Computed values

Si-doped InAs (F-43m, 6.25% of In sites substituted, 1.1×10²¹ cm⁻³), neutral dopants in a periodic supercell, lattice constants fixed at the undoped r2SCAN+rVV10 values, without SOC by LAK on r2SCAN geometries (remark: not checked against measurements) -> band velocity at EF normalised to the undoped value after correction for band folding by the dopant array 0.96, unfolded spectral weight at the Fermi level 81 %, Si contribution to the band at the Fermi level 7.1 %, projected weight of the undoped band on the atom to be replaced, at the Fermi surface 3.3 %
gaseous GaMe2(SMe), name: (methanethiolato)dimethylgallium by binary-encounter-Bethe (BEB) theory on Hartree-Fock orbitals with an ωB97M-V threshold (remark: not checked against measurements) -> total electron-impact ionization cross section at 10 eV 0.273 Å², total electron-impact ionization cross section at 12 eV 1.13 Å², total electron-impact ionization cross section at 15 eV 2.66 Å², total electron-impact ionization cross section at 20 eV 6.33 Å², total electron-impact ionization cross section at 30 eV 11.2 Å², total electron-impact ionization cross section at 50 eV 15.0 Å²
β-Si3N4(0001) with 6.0 OH and 6.0 NH per nm², after replacing 2.0 OH per nm² by Cl, 1.50 nm² cell by r2SCAN+rVV10 (remark: the starting surface has a lower form) -> N_broken (back bonds, per cell) 0.0
clean (0001) surface of ruthenium, C atom (in C6H18N3Si; bonded to 3 H and N; C-N 1.48 Å; one of 5 alike) of reacted SiH(NMe2)3 (split into C6H18N3Si (on Ru) and H (on Ru)), areal coverage of 0.99 per square nanometer by r2SCAN on r2SCAN+rVV10 geometries (remark: other products may be lower) -> ground-state Bader charge of C 0.28 e, QTAIM charge of C in the presence of the core hole, including the hole's charge -0.80 e, gain in QTAIM electron population of the adsorbate due to the core hole (exaggerates the charge transfer) 0.55, highest minus lowest initial-state C 1s core-level shift (CLS) among like atoms 0.17 eV
amorphous indium zinc oxide with an atomic In:Zn ratio of 2:1, O atom (of a hydroxyl; neighbours In at 2.17 Å (which has 5 O), In at 2.19 Å (6 O); H at 0.991 Å; 0.99 Å from the defect) at interstitial H (charge +1; as a hydroxyl; nearest metals In at 2.4 Å, In at 2.7 Å, In at 2.8 Å, In at 2.9 Å and In at 3.3 Å) by LAK on r2SCAN geometries (remark: such values missed their lab check; a learned potential made the glass; the sign means little, as η is near 1) -> ¹⁷O QCC (C_Q) -5.51 MHz, η (EFG) 0.85
bare molybdenum(110), reaction Ru(EtCp)2 → C14H17Ru* + H* (by C-H scission; Ru(EtCp)2 = bis(ethylcyclopentadienyl)ruthenium) at a full inhibitor layer of acetic acid (bound by AcOH → C2H3O* + O* + ½ H2; 3.9 per nm²), less one molecule per cell,, 1.54 nm² surface unit cell, gas-phase pressure of 10 Pa by transition-state theory on optB88-vdW//r2SCAN+rVV10 (remark: not checked against measurements; assumes that the H is carried off; with estimated vibrations) -> log10 of the net turnover frequency in s⁻¹ at 150 °C, neglecting competing reactions 2.8, log10 of the net turnover frequency in s⁻¹ at 250 °C, neglecting competing reactions 2.7, log10 of the net turnover frequency in s⁻¹ at 350 °C, neglecting competing reactions 2.1
clean (111) surface of rhodium, surface Rh atom (bonded to 9 Rh, and to N of the adsorbate; 0.1 Å above the adsorbate-free surface's top heavy atom; one of 4 alike) beside reacted Sn(NMe2)4 (split into C6H18N3Sn (on Rh) and C2H6N (on Rh)), areal coverage of 1.01 per square nanometer by r2SCAN ΔSCF on r2SCAN+rVV10 geometries (remark: its lab check passed, but had no case like this; other products may be lower) -> Fermi-referenced Rh 3d5/2 XPS binding energy calibrated to a single measured peak 307.09 eV, EB(Rh 3d5/2) − EB(substrate Rh 3d5/2) -0.13 eV, initial-state component of the Rh 3d5/2 binding energy shift with respect to the substrate line -0.27 eV, final-state (screening) contribution to the Rh 3d5/2 binding energy shift from the substrate line 0.14 eV
Ir (single atom) / free-standing pristine hexagonal SiO2 bilayer by RPBE on r2SCAN+rVV10 geometries (remark: not checked against measurements; the top is a crossing of two electronic states; assumes that the spin changes freely) -> cross-layer diffusion barrier from the global-minimum site 1.65 eV
unsupported (001) nanosheet comprising 6 cationic layers of t-ZrO2 (P42/nmc), indexing cell 3.6 Å × 3.6 Å × 5.2 Å, NH3 uptake of 1 per 26 Å² per side by r2SCAN+rVV10 (remark: not checked against measurements; the film left that phase as it relaxed, and what it became depends on the search; sensitive to the arrangement of H) -> average bond length of 2-fold cation-coordinated OH at the termination with the higher vacuum level 2.17 Å, mean q_Bader of OH bound to 2 cations (face with higher E_vac) -0.71 e
gas-phase ion-pair formation e⁻ + InMe(OMe) → InMe⁺ + OCH3⁻ + e⁻ by r2SCAN-D4//ωB97X-D3(BJ) (remark: not checked against measurements) -> thermochemical threshold at 0 K 7.76 eV
α-cristobalite SiO2(101) with 4.9 single silanols per nm², band of the Hf-O stretch of OH bonded to Hf (the 3rd highest in wavenumber of 3 such; 2 modes per cell) at the reacting site before the step Hf-O-H* + ZrCl4 → Hf-O-ZrCl3* + HCl (earlier: HfCl4 binds at O-H and loses Cl as HCl, then H2O replaces the grafted group's Cl with OH, releasing HCl (three times)), 1.6 nm² cell by rev-vdW-DF2 -> ⟨d⟩ of the stretching bonds 2.024 Å
W(110), with half a layer of O in threefold hollows (2×1), etch step *W + *OH + HCl(g) → *W-Cl + H2O(g) (HCl turning OH into H2O; once the site has reacted with 1 HCl), 1.13 nm² cell by rev-vdW-DF2//r2SCAN+rVV10 (remark: not checked against measurements; a lower path may exist) -> intrinsic barrier from the adsorbed state 0.32 eV, ETS − E_separated reactants -0.13 eV, Ea,rev (from the adsorbed products) 0.62 eV
polar orthorhombic (Pca21) Hf0.5Zr0.5O2 with Co on 6.25% of the cation sites and compensating vacancies on 3.12% of the O sites, stress-free, one quasi-random Hf15Zr15Co2O62 cell, single domain, axis 1 the long one and 3 along the polarization as counted from fluorite by DFT (PBEsol) (remark: not checked against measurements; the gap is narrow, which makes responses unsure) -> piezoelectric strain coefficient d33 -1.3 pm/V, piezoelectric strain coefficient d31 -0.8 pm/V, piezoelectric strain coefficient d32 -2.6 pm/V, piezoelectric strain coefficient d15 0.2 pm/V, piezoelectric strain coefficient d24 9.4 pm/V, d33,f piezo coefficient of a clamped thin film (c-axis direction) -2.44 pm/V
β-Ga2O3 in No. 12, Ga-site Zn, charge +1, spin 1, on the Ga site with 4 O at a mean 1.84 Å, about Cs symmetry, nucleus: O with 2 Ga at 1.91 to 2.04 Å and 1 Zn at 2.01 Å, with the most spin, mean of 2 alike by r2SCAN on HSE06 geometries -> CQ(¹⁷O) -7.56 MHz, atomic spin population (Voronoi partitioning) 0.624 electrons
MeOH adsorbed on bare α-MoO3(010), not dissociated, surface concentration 0.77E14 cm-2 by r2SCAN+rVV10 -> closest H···O hydrogen-bonding contact from adsorbate O-H to the acceptor O 2.18 Å, largest C-O bond length change, adsorbed minus free molecule 0.008 Å, largest C-H bond length change, adsorbed minus free molecule -0.002 Å, largest O-H bond length change, adsorbed minus free molecule 0.002 Å
dissociative electron capture by InH(NH2)2 in the gas phase giving InH(NH2) + NH2⁻ by ωB97M-V//ωB97X-D3(BJ) (remark: not checked against measurements) -> thermochemical threshold at 0 K 2.53 eV